DFT results

Ge substituting for Si paired with C substituting for Si (Ge_Si–C_Si) in alpha-quartz silica in No. 154 (charge +1, C1 symmetry, local vibrational mode: the 2nd highest of 2) was studied in RPBE at r2SCAN's lattice (remark: its lab check passed, but had no case like this), where its harmonic frequency ω equals 1424 1/cm.
C atoms randomly occupying interstitial sites in rhodium aluminide in No. 221 (N_defects/N_sites = 2.8/100, static ions, directional average) was studied in LDA + Kubo-Greenwood on PBEsol geometries (remark: not checked against measurements; a cell changed shape, which a film might not allow), where its ρ_res equals 41.9 uOhm cm and its residual electrical resistivity normalized by defect concentration equals 15 μΩ cm per % of sites.
Within LAK on r2SCAN geometries, an In atom (neighbours O at 2.11, 2.16, 2.18, 2.23, 2.31 and 2.36 Å; nearest metal Zn at 2.95 Å; 4.38 Å from the defect) at an O vacancy (charge +1; the missing O was bonded to 1 In, 1 Ga and 1 Zn; nearest metals Ga at 1.8 Å, Zn at 2.1 Å, In at 2.4 Å, Zn at 3.3 Å and Zn at 3.8 Å) in amorphous In-Ga-Zn oxide (In:Ga:Zn = 5:1:6) (remark: not checked against measurements; a learned potential made the glass; it may ionize in a larger cell; the isotropic part lacks core polarization; this form is never the stable one in HSE06) is found to have an a_iso(¹¹⁵In) of 50.7 MHz, a principal hyperfine parameter Aii of ¹¹⁵In (smallest in magnitude) of 49.7 MHz, a principal ¹¹⁵In hyperfine coupling constant of intermediate magnitude of 49.9 MHz and a strongest principal hyperfine coupling to the indium-115 nucleus of 52.5 MHz.
Within PBEsol, Ca and Nb co-doped wurtzite GaN (33.3% and 16.7% of cation sites, respectively) (fully relaxed, single Ga24Ca16Nb8N48 SQS, single domain) (remark: the same calculation in r2SCAN+rVV10 missed its lab check; uncertain, as one strain is very soft; functionals disagree widely) is found to have a piezoelectric coefficient d33 of 21.8 pm/V.
Si on Ge's site in α-quartz GeO2 in P3121 (with the pure elements as reservoirs) was studied in rev-vdW-DF2 with HSE06 band edges (remark: not checked against measurements), where its formation energy with the Fermi level at midgap equals -3.56 eV and its energetically most favorable charge state, Fermi level halfway between VBM and CBM equals 0.00 e.
The reaction O-H* + RuCpEt(CO)2 → O-RuEt(CO)2* + CpH (RuCpEt(CO)2 = dicarbonyl(cyclopentadienyl)(ethyl)ruthenium) on amorphous Ta2O5 surface with an OH density of 4.7 nm⁻² (A = 1.27 nm², P = 10 Pa) was studied in transition-state theory on ωB97M-V//r2SCAN+rVV10 (remark: r2SCAN+rVV10 missed its lab check on sticking probabilities; one patch of a glass that a learned potential made; the slab has a lower form; with estimated vibrations), where its log10 of the net rate per site in s⁻¹ at 150 °C, for this reaction in the absence of competing ones equals -11.1, its log10 of the net rate per site in s⁻¹ at 250 °C, for this reaction in the absence of competing ones equals -8.7, its log10 of the net rate per site in s⁻¹ at 350 °C, for this reaction in the absence of competing ones equals -7.2 and its log10 of the net rate per site in s⁻¹ at 450 °C, for this reaction in the absence of competing ones equals -6.2.
Within scalar-relativistic r2SCAN, the isolated neutral H–Co diatomic system (lowest-energy state found, separate α and β spatial orbitals) is found to have a net number of unpaired spins at a separation of 0.05 Å of 2, a net number of unpaired spins at a separation of 0.07 Å of 2, a net number of unpaired spins at a separation of 0.1 Å of 2, a net number of unpaired spins at a separation of 0.125 Å of 2, a net number of unpaired spins at a separation of 0.15 Å of 2 and a net number of unpaired spins at a separation of 0.2 Å of 2.
Within PBEsol ΔSCF on r2SCAN+rVV10 geometries, a C atom (bonded to 2 O and C, and to Mo of the surface) of intact adsorbed CF3COOH on adsorbate-free Mo(110) (surface coverage 0.89 nm⁻²) (remark: not checked against measurements) is found to have a work-function-corrected C 1s BE shift (adsorbate-free surface Φ added) relative to C bonded to 2 O and C in gas-phase CF3COOH of -4.75 eV.
Ga on Be's site in wurtzite BeO in P63mc (with the pure elements as reservoirs) was studied in HSE06 (remark: not checked against measurements), where its formation energy with the Fermi level at midgap equals 4.43 eV, its energetically most favorable charge state, Fermi level halfway between VBM and CBM equals 1 e, its defect formation energy ΔHD,q (q = +1, EF = EV) equals -0.35 eV, its defect formation energy ΔHD,q (q = -1, EF = EV) equals 13.65 eV and its defect formation energy ΔHD,q (q = -3, EF = EV) equals 31.04 eV.
Within LDA on r2SCAN+rVV10 geometries, a shorted capacitor of polar (Pca21) Hf0.5Zr0.5O2 (001) between Ir(110) electrodes (8 cation planes thick, ordered alloy, fcc Ir strained to fit the film, abrupt single-domain model, polarization counted from cubic fluorite) (remark: not checked against measurements) is found to have an out-of-plane internal field E_int in the film (positive if parallel to the polarization) of 0.5 MV/cm.
the reactant complex of the gas-phase protolysis MoH2Cp2 + HCl → MoHCp2Cl + H2 (singlet) was studied in ωB97X-D3(BJ), where its hydrogen–hydrogen distance for the bond formed by the reaction equals 1.68 Å and its MBO(H–H) for the bond made in the reaction equals 0.04.
Within ωB97M-V//r2SCAN+rVV10, the reaction Mo(CO)6 → MoC6O6(NH2)* (in which the surface's Si-N bond parts, with what it took from the surface in brackets) at a full inhibitor layer of butanoic acid (bound by nPrCOOH + NH2* → C4H7O2* + NH3; 4.3 per nm²), less one molecule per cell, on amorphous Si3N4 with 4.3 NH2 and 4.3 NH per nm² (1.16 nm² cell) (remark: not checked against measurements; its edge-sharing tetrahedra may be unusually reactive; one patch of a glass that a learned potential made; the slab has a lower form) is found to have an apparent barrier (transition state vs. separated reactants) of 1.25 eV, an activation energy Ea referenced to the adsorbed state of 1.94 eV, an ETS(inhibited) − ETS(uninhibited), each at its best site of 0.08 eV and a reaction energy to the adsorbed products, relative to the separated reactants of -0.21 eV.
Within r2SCAN + SOC, Li2AgIn in No. 216 (remark: not checked against measurements) is found to have a ρλ at constant λ of 9.83 ×10⁻¹⁶ Ω m².
the gas-phase dissociation Sn(OEt)⁺ → Sn⁺ + OEt was studied in ωB97M-V//ωB97X-D3(BJ) (remark: not checked against measurements; a structure keeps a stray imaginary mode), where its dissociation energy D_0 equals 3.76 eV.
Within PBEsol on r2SCAN+rVV10 geometries, a free-standing (101) film of 2 cation layers cut from tetragonal (P42/nmc) Hf0.5Zr0.5O2 (indexed on a 3.6 × 3.6 × 5.2 Å cell, Hf and Zr in alternate planes, bare) (remark: not checked against measurements) is found to have a surface energy γ (mean of both faces) of 1.16 J/m^2, an energy difference E − Em (m: bulk monoclinic P21/c phase) of 921.8 meV per cation, a parent bulk phase energy with the monoclinic (P21/c) bulk set to zero of 106.6 meV per cation and an absolute difference in E_vac between the top and bottom surfaces of 0.04 eV.
Within r2SCAN, a Zn atom (bonded to 4 O; 3.88 Å from the defect) at interstitial H (charge -1; as H on metal; nearest metals Zn at 1.6 Å, Zn at 1.7 Å, In at 2.3 Å, Ga at 3.3 Å and Zn at 3.5 Å) in amorphous InGaZnO4 of low density (5.53 g/cm³) (remark: not checked against measurements; a learned potential made the glass; usually not the lowest form at this charge; without the cell's charged background, about 0.2 eV higher per unit of positive charge; with the core hole its sign may differ) is found to have a Zn 1s XPS binding energy shift (initial-state approximation) referenced to the mean of all Zn sites in the defect-free film of -0.34 eV and a Zn 1s BE shift (initial state only, same atom, defective minus pristine) of 0.02 eV.
Within RPBE//rev-vdW-DF2, NO* dissociation to N* and O* on the Ru(0001) surface (remark: not checked against measurements) is found to have a ΔE of reaction with adsorbates at infinite separation of -2.04 eV.
Within HSE06 on r2SCAN geometries, an O atom (bonded to 3 Ga; 3.96 Å from the defect) at an O vacancy (charge 0; the missing O was bonded to 2 Ga and 2 Zn; nearest metals Zn at 1.6 Å, Ga at 1.6 Å, Zn at 2.2 Å, Ga at 2.3 Å and Ga at 3.2 Å) in gallium zinc oxide (amorphous, 5 Ga per 1 Zn) (remark: such values missed their lab check; a learned potential made the glass) is found to have a C_Q (e²qQ/h) of ¹⁷O of 5.97 MHz.
a freestanding ZrO2 membrane with (100) faces and 6 cation layers, derived from the monoclinic P21/c polymorph (F substituted for O at 2 F per O, 1 O replaced per 28 Å² on each face) was studied in r2SCAN+rVV10 (remark: not checked against measurements; the k-mesh can miss a band edge), where its electron affinity from the bulk CBM, averaged over both surfaces equals 4.81 eV.
the dissociative (e,2e) reaction of gas-phase InCl2(NC4H8) leading to neutral InCl(NC4H8) and the Cl⁺ ion (ligand: pyrrolidino) was studied in r2SCAN-D4//ωB97X-D3(BJ) (remark: not checked against measurements), where its thermodynamic threshold energy at 0 K equals 16.52 eV.
gaseous CuCp(CO) (name: carbonyl(cyclopentadienyl)copper) was studied in ωB97M-V//ωB97X-D3(BJ) (remark: not checked against measurements; the ion is at best metastable), where its EA_ad equals -0.15 eV and its E(neutral) − E(anion) at the anion's equilibrium geometry equals 0.83 eV.
Within PBEsol, atomic silicon adsorbed on the Si-terminated (021) surface of HfSi2 in the C49 structure (ideal bulk termination) (remark: the same calculation in r2SCAN missed its lab check on pure metals' adatoms; a lower path may exist; another, rearranged cut of this plane is lower; this ideal face wouldn't be stable in equilibrium) is found to have a migration energy perpendicular to [100] of 1.34 eV.
the reaction Ti(CH3CH(CH3)O)(NH)* + H* → Ti(NH)* + CH3CH(CH3)OH* on N/Ti-terminated TiN(100) was studied in harmonic transition-state theory on rev-vdW-DF2 (remark: this method missed its lab check on barriers; the saddle is only one stage's, and another may be higher; DFT didn't follow the whole path), where its log10 of the forward rate coefficient in s⁻¹ per surface site at 200 °C, for unit coverages of the reactants equals -9.3, its log10 of the forward rate coefficient in s⁻¹ per surface site at 300 °C, for unit coverages of the reactants equals -5.2, its log10 of the forward rate coefficient in s⁻¹ per surface site at 400 °C, for unit coverages of the reactants equals -2.4 and its log10 of the reverse rate constant in s⁻¹ at 300 °C, per site at unit coverages equals 11.1.
An O interstitial defect paired with In at a substitutional site (O_i–In_Si) in silicon (charge 0, spin 1/2, about Cs symmetry, nucleus: O with 2 Si at 1.62 to 1.64 Å, part of the defect, 1.62 Å from the atom with the most spin) was studied in PBEsol on HSE06 geometries, where its isotropic hyperfine interaction with the oxygen-17 nucleus equals -24.1 MHz, its ¹⁷O dipolar hyperfine coupling T (A∥ = a_iso + 2T) equals -4.32 MHz, its ¹⁷O nuclear quadrupole coupling e²Qq/h equals -4.76 MHz and its Voronoi spin population of the atom equals 0.034 electrons.